We ran r2SCAN on the (10-14) surface plane of rhombohedral scandium tantalum carbide ScTaC$_{2}$ (R-3m, rhombohedral) (slab: large) and found that its adsorption energy of NH3 by r2SCAN is -0.78 eV. We ran r2SCAN on the (010) surface plane of monoclinic sodium zinc orthosilicate (Na$_{2}$ZnSiO$_{4}$) (Pc, monoclinic) and found that its adsorption energy of NH3 by r2SCAN is -0.85 eV. We ran r2SCAN on the (0001) surface of Pd3SiTe5 (P31m) and found that its adsorption energy of NH3 by r2SCAN is -1.04 eV. When the (11-2) surface of Sc5Ir2O12 (C2/m) is calculated with r2SCAN, the adsorption energy of NH3 by r2SCAN is -1.87 eV. When the (110) surface plane of tetragonal tantalum vanadium oxide Ta$_{2}$VO$_{6}$ (P4$_{2}$/mnm, tetragonal) is calculated with r2SCAN, the adsorption energy of NH3 by r2SCAN is -1.31 eV.